First-principles data

orthorhombic HfZrZn4 (100) surface in Immm, #71, 8.5 Å film
functional: r²SCAN
surface energy: 1.87 J/m²

monoclinic InAl3As3Sb (010) surface in Cm, #8, 8.3 Å film
functional: HISS
remark: doubtful: it includes the strain energy of another functional's geometry
surface energy: 0.72 J/m²

MgSc2Pd4Sn in R-3m, (11-20) surface, 4.6 Å film
functional: PET-MAD-S 1.6 (machine-learned potential)
surface energy: 1.21 J/m²

cubic MgRuRhSi (110) surface in F-43m, #216, 6.3 Å film
functional: HSE
remark: doubtful: it includes the strain energy of another functional's geometry
surface energy: 1.97 J/m²

PtAg in R-3m, (10-11) surface, 7.2 Å film
functional: EAM (force field)
surface energy: 1.61 J/m²

omega-phase Ti (10-11) surface, 20.5 Å film
functional: spline MEAM (force field)
surface energy: 1.60 J/m²
experiment: Ti (phase not stated): mean surface energy 1.7 J/m² (high temperature, printed temperature unit doubtful)

V2CoNiSi2 in R-3m, (11-20) surface, 7.6 Å film
functional: PET-OMat-S (machine-learned potential)
surface energy: 1.90 J/m²

cubic CoNiAs (110) surface in F-43m, #216, 9.5 Å film
functional: vdW-DF3-opt1
remark: doubtful: it includes the strain energy of another functional's geometry
surface energy: 1.59 J/m²

tetragonal Ir3CuZn4 (100) surface in I4/mmm, #139, 10.5 Å film
functional: GGA-PBEsol
surface energy: 1.89 J/m²

monoclinic Nb3Al8 (100) surface in C2/m, #12, 4.6 Å film
functional: PET-OMAD-S (machine-learned potential)
surface energy: 1.99 J/m²

alpha-Nb2C (010) surface in Pnma, #62, 9.2 Å film
functional: r2SCAN+SOC
remark: doubtful: it includes the strain energy of another functional's geometry
surface energy: 3.20 J/m²

rhombohedral ZnAlPS (11-20) surface in R3m, #160, 5.7 Å film
functional: r²SCAN
surface energy: 0.84 J/m²

orthorhombic NbNi4 (001) surface in Imma, #74, 6.1 Å film
functional: LDA
remark: doubtful: it includes the strain energy of another functional's geometry
surface energy: 2.76 J/m²

monoclinic Pb2FeBiO6 (010) surface in C2/m, #12, 11.3 Å film
functional: r²SCAN
remark: not the ground state
surface energy: 0.47 J/m²

tetragonal ZrInAl2 (100) surface in I-4m2, #119, 6.0 Å film
functional: GGA-PBEsol
surface energy: 1.71 J/m²

cubic Co4AgSe8 (001) surface in F-43m, #216, 5.0 Å film
functional: PET-OMat-S (machine-learned potential)
surface energy: 0.21 J/m²

monoclinic TiWO3 (001) surface in C2/m, #12, 13.3 Å film
functional: HSE
remark: doubtful: it includes the strain energy of another functional's geometry
surface energy: 0.89 J/m²

monoclinic La5Ga2 (001) surface in C2/c, #15, 13.0 Å film
functional: r²SCAN
remark: doubtful: it includes the strain energy of another functional's geometry
surface energy: 0.97 J/m²

orthorhombic Pb3SeTe2 (010) surface in Pmmn, #59, 6.4 Å film
functional: HSE
surface energy: 0.10 J/m²

monoclinic Au8Ga2Sb (110) surface in C2/m, #12, 3.7 Å film
functional: HSE
remark: doubtful: it includes the strain energy of another functional's geometry
surface energy: 0.71 J/m²

trigonal NiCuSb2 (11-20) surface in P-3m1, #164, 14.2 Å film
functional: LDA
surface energy: 1.05 J/m²

monoclinic Co2Pt4Ni3 (100) surface in C2/m, #12, 12.2 Å film
functional: EAM (force field)
surface energy: 2.32 J/m²

cubic AgAuPdSn (110) surface in F-43m, #216, 18.4 Å film
functional: r²SCAN
remark: doubtful: the cells may differ in a second way, such as a distortion that only some of them made, so their differences needn't come from the stated change
surface energy: 0.73 J/m²

tetragonal InBi (110) surface in I4/m, #87, 8.5 Å film
functional: LDA
surface energy: 0.49 J/m²

YB2C in Pbam, (010) surface, 10.2 Å film
functional: r²SCAN
surface energy: 2.69 J/m²

orthorhombic CoPSe (001) surface in Pbca, #61, 11.1 Å film
functional: GGA-PBEsol
surface energy: 0.82 J/m²

orthorhombic In2Al (010) surface in Fddd, #70, 4.8 Å film
functional: GGA-PBEsol
surface energy: 0.64 J/m²

ZrV2 in P63/mmc, (10-10) surface, 8.9 Å film
functional: GGA-PBEsol
surface energy: 2.17 J/m²

tetragonal Ti2Ru (100) surface in I4/mmm, #139, 6.1 Å film
functional: GGA-PBEsol
surface energy: 2.79 J/m²

TaNb2Al in P4/mmm, (110) surface, 11.9 Å film
functional: r²SCAN
surface energy: 2.29 J/m²

Fe2Nb2O7 in C2/m, (110) surface, 10.0 Å film
functional: PBEsol+U
remark: doubtful: it includes the strain energy of another functional's geometry
surface energy: -0.07 J/m²

BaTlAs in P3m1, (11-20) surface, 9.2 Å film
functional: r2SCAN+D4
surface energy: 0.51 J/m²